DFT results

Y3ScIn2N6 [Pmmm] by DFT-LDA (remark: doubtful: it includes the strain energy of another functional's geometry) → E_mix (ref. YScN2 and YInN2, both Pmmm) 25.01 meV atom⁻¹